Calculated properties

Within DFT (PBEsol), MgLaAuGa (F-43m) is found to have a mean carrier speed at the Fermi energy of 6.609 10⁵ m/s, a modulus of rigidity (Hill average) of 20.43 GPa, a Hill Young's modulus E_H of 55.93 GPa, a c11 of 96.18 GPa, a c12 of 58.82 GPa and a c44 of 21.68 GPa.
Within rSCAN, LaRu (P6_3/mmc) is found to have a mean carrier speed at the Fermi energy of 6.277 10⁵ m/s.
CaMgLaAg (P4mm) was studied in DFT (PBEsol) (remark: doubtful), where its mean carrier speed at the Fermi energy equals 3.355 10⁵ m/s.
ZrAuSn2 (P4/mmm) (at the lattice parameters of ZrAuGe2) was studied in TM (remark: doubtful), where its mean carrier speed at the Fermi energy equals 5.204 10⁵ m/s.
HfRuCoAl (F-43m) (on the lattice of HfRuIrAl) was studied in HLE17, where its mean carrier speed at the Fermi energy equals 3.283 10⁵ m/s and its largest atomic spin magnetic moment equals 0.842 Bohr magnetons.
kotulskite (PdTe) (P63/mmc) (+2.4% uniaxial strain along [1-100]) was studied in DFT (PBEsol) (remark: doubtful), where its mean carrier speed at the Fermi energy equals 5.802 10⁵ m/s.
Within r2SCAN+SOC, TiHf2Ga (P4/mmm) (on the lattice of TiNb2Ga) (remark: doubtful) is found to have a mean carrier speed at the Fermi energy of 2.312 10⁵ m/s.
NiAs-type ScTe (under biaxial strain of -2% in the (11-20) plane) was studied in OFR2 (remark: doubtful), where its mean carrier speed at the Fermi energy equals 2.990 10⁵ m/s.
Within LAK, CuSe (Pmmn) (remark: doubtful) is found to have a mean carrier speed at the Fermi energy of 5.124 10⁵ m/s.
Within r2SCAN meta-GGA, TiTaWGa (F-43m) (at the lattice parameters of TiTaWAl) (remark: doubtful) is found to have a mean carrier speed at the Fermi energy of 1.856 10⁵ m/s.
MgGa2Ge (P4/mmm) was studied in MS-B86bl (remark: doubtful), where its mean carrier speed at the Fermi energy equals 9.035 10⁵ m/s.
ordered In0.5Ga0.5Te (P4/mmm) (at a pressure of 6 GPa) was studied in r2SCAN meta-GGA (remark: doubtful), where its mean carrier speed at the Fermi energy equals 8.309 10⁵ m/s.